[RPBE on rescaled r²SCAN geometries] Ni2Si (space group No. 62), Cl at a vacancy trap on the Ni sublattice, minimum-energy V_Ni site, Cl neighbors: 8 Ni, one Si relocated to give Si_Ni + V_Si (remark: not checked against measurements; the small cell strains the interstitial, raising its energy; includes the vacancy's move to another kind of site): binding energy Eb between the vacancy and the Cl interstitial (zero-point vibrations omitted, positive if binding is favourable) = 1.96 eV, zero-point-corrected vacancy binding energy E_bind of interstitial Cl (ZPE from r2SCAN, positive when binding is favorable) = 1.97 eV